Computed values

Task: estimate the r2SCAN meta-GGA result for Y4AlSeS2 (P2/m).
Answer: mean Bader charge (Y) 1.66 e, mean Bader charge (Al) -1.81 e, mean Bader charge (Se) -1.56 e and mean Bader charge (S) -1.64 e

Task: estimate the r2SCAN+rVV10 result for NaLiPb2Br6 (R3, #146).
Answer: mean Bader charge (Na) 0.87 e, mean Bader charge (Li) 0.91 e, mean Bader charge (Pb) 1.22 e and mean Bader charge (Br) -0.70 e

Q: What does r2SCAN meta-GGA give for MnNi5 (P4/mmm, #123)?
A: The mean Bader charge (Mn) is 0.50 e and the mean Bader charge (Ni) is -0.10 e.

Task: estimate the r2SCAN meta-GGA result for Ni6AlSi (P4/mmm, #123).
Answer: mean Bader charge (Ni) -0.41 e, mean Bader charge (Al) 2.02 e and mean Bader charge (Si) 0.41 e

Task: estimate the r2SCAN meta-GGA result for Sr2Cu4Ge3Sb (P-4m2).
Answer: mean Bader charge (Sr) 1.38 e, mean Bader charge (Cu) -0.22 e, mean Bader charge (Ge) -0.51 e and mean Bader charge (Sb) -0.35 e

Task: estimate the r2SCAN meta-GGA result for MgTiZn3 (P-1).
Answer: mean Bader charge (Mg) 1.54 e, mean Bader charge (Ti) 1.02 e and mean Bader charge (Zn) -0.85 e

Task: estimate the r2SCAN meta-GGA result for CaY2F8 (Cm, #8).
Answer: mean Bader charge (Ca) 1.73 e, mean Bader charge (Y) 2.41 e and mean Bader charge (F) -0.82 e

Q: What does r2SCAN+U+rVV10 give for Tl2MnF5·H2O (Cmcm, #63)?
A: The mean Bader charge (Tl) is 0.88 e, the mean Bader charge (Mn) is 2.03 e, the mean Bader charge (O) is -1.25 e, the mean Bader charge (H) is 0.64 e and the mean Bader charge (F) is -0.76 e.

Q: What does r2SCAN meta-GGA give for Sr2Pt7Al12 (P-6, #174)?
A: The mean Bader charge (Sr) is 1.37 e, the mean Bader charge (Pt) is -3.55 e and the mean Bader charge (Al) is 1.84 e.

Task: estimate the r2SCAN+rVV10 result for Na2CdSnSe2S2 (C2, #5).
Answer: mean Bader charge (Na) 0.86 e, mean Bader charge (Cd) 0.92 e, mean Bader charge (Sn) 1.45 e, mean Bader charge (Se) -0.97 e and mean Bader charge (S) -1.08 e

Task: estimate the r2SCAN meta-GGA result for SrAg6O4 (Pnna).
Answer: mean Bader charge (Ag) 0.46 e, mean Bader charge (Sr) 1.62 e and mean Bader charge (O) -1.10 e

Task: estimate the r2SCAN meta-GGA result for Ag6ZnF8 (R-3, #148).
Answer: mean Bader charge (Ag) 0.75 e, mean Bader charge (Zn) 1.50 e and mean Bader charge (F) -0.75 e

Task: estimate the r2SCAN meta-GGA result for Na4OsN3 (Cc, #9).
Answer: mean Bader charge (Na) 0.84 e, mean Bader charge (Os) 0.98 e and mean Bader charge (N) -1.45 e

Task: estimate the r2SCAN meta-GGA result for Sc5ZrRh4 (P4/mmm, #123).
Answer: mean Bader charge (Sc) 1.49 e, mean Bader charge (Zr) -0.67 e and mean Bader charge (Rh) -1.69 e

Task: estimate the r2SCAN meta-GGA result for La2AgAu4Zn3 (P-4m2, #115).
Answer: mean Bader charge (La) 1.68 e, mean Bader charge (Ag) -0.17 e, mean Bader charge (Au) -0.97 e and mean Bader charge (Zn) 0.23 e

Task: estimate the r2SCAN meta-GGA result for K2HgPdF6 (P21/c, #14).
Answer: mean Bader charge (K) 0.90 e, mean Bader charge (Hg) 1.29 e, mean Bader charge (Pd) 1.08 e and mean Bader charge (F) -0.70 e